Computed values

crystal  space group  system  theory  remark  result
alpha-dibismuth tritelluride  -  Ge atom occupying a Te lattice site, Wyckoff site 6c, coordinated by 3 Bi and 2 Te at an average distance of 3.36 Å, under the growth conditions most favorable for the defect, Δμ_Ge = 0 eV and Δμ_Te = -0.45 eV relative to the elements  r²SCAN+rVV10 with HSE06 band edges  not checked against measurements  E_f(q = +4, E_F = E_VBM) 0.62 eV; E_f(q = +3, E_F = E_VBM) 0.99 eV; E_f(q = +2, E_F = E_VBM) 1.21 eV; E_f(q = +1, E_F = E_VBM) 1.93 eV; E_f(q = 0, E_F = E_VBM) 1.79 eV; E_f(q = -1, E_F = E_VBM) 2.09 eV
molybdite (molybdic anhydride)  -  Al at an interstitial site, dopant-favourable growth limit, μ_Al − μ_Al(elemental) = -6.17 eV  r²SCAN+rVV10 with HSE06 band edges  a lower state may be missing; not checked against measurements  E_f(q = +3, E_F = E_VBM) -5.42 eV; E_f(q = +1, E_F = E_VBM) -1.36 eV
BiSbTe3  #10  C at an interstitial site, alloy with ordered site occupancies, growth conditions best suited to forming the defect, μ_C − μ_C(elemental) = 0 eV  r²SCAN+rVV10 with HSE06 band edges  an unsure finite-size correction; a lower state may be missing; not checked against measurements  E_f(q = +4, E_F = E_VBM) 3.96 eV; E_f(q = +3, E_F = E_VBM) 3.95 eV; E_f(q = +1, E_F = E_VBM) 4.38 eV; E_f(q = -2, E_F = E_VBM) 4.35 eV; formation energy (E_F = E_g/2) 3.75 eV
zircon (ZrSiO4)  -  Cu atom occupying a Si lattice site, using elemental reference phases for the atomic chemical potentials  HSE06  not checked against measurements  E_f(q = -3, E_F = E_VBM) 19.99 eV
alpha-diarsenic tritelluride  -  Ba atom occupying an As lattice site, Wyckoff position 4i, 3-fold coordinated by Te at 2.67 Å on average, Δμ_i = 0 for all elements (elemental references)  HSE06  a lower state may be missing; not converged with the cell's size; not checked against measurements  E_f(q = +1, E_F = E_VBM) -2.74 eV
YAG (yttrium aluminium garnet)  #230  Se atom occupying an O lattice site, optimal growth conditions for doping, Se at 0 eV and O at -3.04 eV on a chemical-potential scale where the pure elements are 0  r²SCAN with HSE06 band edges  not checked against measurements  E_f(q = +2, E_F = E_VBM) -0.34 eV; E_f(q = +1, E_F = E_VBM) 1.75 eV; E_f(q = 0, E_F = E_VBM) 3.97 eV; formation energy (E_F = E_g/2) 3.97 eV
Bi3SbTe6  R-3m  interstitial Ta, an ordered alloy, in the growth that favours it most, with chemical potentials relative to the elements of -0.84 eV for Ta  r²SCAN+rVV10 with HSE06 band edges  a lower state may be missing; an unsure finite-size correction; not checked against measurements  E_f(q = +5, E_F = E_VBM) 1.05 eV
tetragonal barium metatitanate  #99  Er atom occupying a Ti lattice site, μ_Er − μ_Er(elemental) = 0 eV, μ_Ti − μ_Ti(elemental) = 0 eV  r²SCAN with HSE06 band edges  the perfect host is probably unstable at 0 K; the guest's 4f shell is frozen; not checked against measurements  E_f(q = +1, E_F = E_VBM) 2.17 eV; E_f(q = -1, E_F = E_VBM) 2.66 eV; formation energy (E_F = E_g/2) 1.01 eV
indium aluminum arsenide (InAl3As4)  #215  Ru at an interstitial site, alloy with ordered site occupancies, growth conditions best suited to forming the defect, μ_Ru − μ_Ru(elemental) = -0.6 eV  r²SCAN with HSE06 band edges  a lower state may be missing; an unsure finite-size correction; not checked against measurements  E_f(q = +3, E_F = E_VBM) 2.33 eV
hafnium zirconate  #4  Pd atom occupying a Zr lattice site, ordered alloy, at the chemical-potential limit that minimizes the defect formation energy, μ_Pd = -0.08 eV and μ_Zr = -9.04 eV referenced to the elements  r²SCAN with HSE06 band edges  not checked against measurements  E_f(q = -3, E_F = E_VBM) 10.79 eV; E_f(q = -4, E_F = E_VBM) 14.96 eV; formation energy (E_F = E_g/2) 1.28 eV
rutile TiO2  P42/mnm  Ca on Ti's site, in the growth that favours it most, with chemical potentials relative to the elements of -6.27 eV for Ca and -7.76 eV for Ti  r²SCAN with HSE06 band edges  not checked against measurements  E_f(q = 0, E_F = E_VBM) 4.20 eV
hexagonal La2O3  P-3m1  Ag on La's site, with the pure elements as reservoirs  HSE06  a lower state may be missing; a hybrid suits this metal reservoir poorly; not checked against measurements  E_f(q = -4, E_F = E_VBM) 22.24 eV
indium mononitride  -  Cd atom occupying an In lattice site, μ_Cd − μ_Cd(elemental) = 0 eV, μ_In − μ_In(elemental) = 0 eV  r²SCAN with HSE06 band edges  an unsure finite-size correction; not checked against measurements  E_f(q = -1, E_F = E_VBM) 3.05 eV
inverse spinel dizinc stannate  #91  Er atom occupying a Sn lattice site, optimal growth conditions for doping, Er at -8.26 eV and Sn at -3.41 eV on a chemical-potential scale where the pure elements are 0  r²SCAN with HSE06 band edges  the guest's 4f shell is frozen; not checked against measurements  E_f(q = +1, E_F = E_VBM) 2.45 eV; E_f(q = -1, E_F = E_VBM) 3.79 eV; formation energy (E_F = E_g/2) 2.16 eV
indium aluminum phosphide (InAlP2)  #115  Ir atom occupying an Al lattice site, using elemental reference phases for the atomic chemical potentials  HSE06  a hybrid suits this metal reservoir poorly; not checked against measurements  E_f(q = +2, E_F = E_VBM) 1.57 eV; E_f(q = -1, E_F = E_VBM) 3.59 eV; E_f(q = -2, E_F = E_VBM) 5.65 eV
2H-molybdenum(IV) telluride  -  Fe at an interstitial site, dopant-favourable growth limit, μ_Fe − μ_Fe(elemental) = 0 eV  r²SCAN+rVV10 with HSE06 band edges  a lower state may be missing; not checked against measurements  E_f(q = +2, E_F = E_VBM) 1.22 eV; E_f(q = +1, E_F = E_VBM) 0.76 eV; E_f(q = 0, E_F = E_VBM) 1.39 eV; E_f(q = -1, E_F = E_VBM) 2.55 eV; formation energy (E_F = E_g/2) 1.35 eV
IGZO  #160  Au at an interstitial site, dopant-favourable growth limit, μ_Au − μ_Au(elemental) = 0 eV  r²SCAN with HSE06 band edges + a hydrogenic model with r²SCAN's band mass  a lower state may be missing; not checked against measurements  E_f(q = 0, E_F = E_VBM) 4.51 eV
gallium aluminum phosphide (GaAl3P4)  #215  F atom occupying a P lattice site, ordered alloy, at the chemical-potential limit that minimizes the defect formation energy, μ_F = -5.02 eV and μ_P = -1.05 eV referenced to the elements  r²SCAN with HSE06 band edges  not checked against measurements  E_f(q = +2, E_F = E_VBM) 0.70 eV; E_f(q = +1, E_F = E_VBM) 1.87 eV; E_f(q = 0, E_F = E_VBM) 2.85 eV; E_f(q = -1, E_F = E_VBM) 5.22 eV; E_f(q = -2, E_F = E_VBM) 7.52 eV; formation energy (E_F = E_g/2) 2.85 eV
Al7BN8  #8  Mn atom occupying an Al lattice site, ordered alloy, 4-fold N-coordinated 4b site, mean host bond length 1.90 Å, optimal growth conditions for incorporation on this site, μ(Mn) = -0.43 eV and μ(Al) = -2.23 eV with respect to the elements  r²SCAN with HSE06 band edges  the host itself is unstable; the chemical potentials are unsure; not checked against measurements  E_f(q = +2, E_F = E_VBM) -2.38 eV; E_f(q = +1, E_F = E_VBM) -0.74 eV; E_f(q = 0, E_F = E_VBM) 1.15 eV; E_f(q = -1, E_F = E_VBM) 3.78 eV; E_f(q = -2, E_F = E_VBM) 8.59 eV; formation energy (E_F = E_g/2) 1.15 eV
magnesium zinc selenide (MgZn3Se4)  #215  Re atom occupying a Mg lattice site, ordered alloy, Δμ_Re = 0 eV and Δμ_Mg = 0 eV relative to the elemental phases  r²SCAN with HSE06 band edges  an unsure finite-size correction; not checked against measurements  E_f(q = +3, E_F = E_VBM) 2.97 eV
MgZnO2  Pmc21  interstitial H, an ordered alloy, in the growth that favours it most, with chemical potentials relative to the elements of -0.71 eV for H  r²SCAN with HSE06 band edges  a lower state may be missing; not checked against measurements  E_f(q = +1, E_F = E_VBM) -1.37 eV; E_f(q = -1, E_F = E_VBM) 6.01 eV; formation energy (E_F = E_g/2) 0.56 eV
Ge4SSe3  #2  As atom occupying a Ge lattice site, ordered alloy, site 2i, nearest neighbors S ×1 and Se ×2, mean distance 2.53 Å, μ set to pure-element values  HSE06  not checked against measurements  E_f(q = +1, E_F = E_VBM) 0.15 eV
alpha-germanium(II) selenide  #62  Sb atom occupying a Ge lattice site, using elemental reference phases for the atomic chemical potentials  HSE06  not checked against measurements  E_f(q = +1, E_F = E_VBM) -0.26 eV
alpha-aluminium trifluoride  #167  Se atom occupying a F lattice site, using elemental reference phases for the atomic chemical potentials  HSE06  not checked against measurements  E_f(q = -1, E_F = E_VBM) 14.58 eV